DFT results

Q: What does PBEsol give for interstitial O next to a vacancy of Hf in Al3Hf (space group I4/mmm) (D022 structure) (remark: not checked against measurements)?
A: The defect formation energy relative to the lowest-energy O site at the Al-rich limit where a native defect becomes spontaneous is 0.00 eV, the defect formation energy relative to the lowest-energy O site at the Hf-rich limit where a native defect becomes spontaneous is 1.64 eV and the formation energy relative to the most stable O site, at the midpoint of the chemical potential range is 0.53 eV.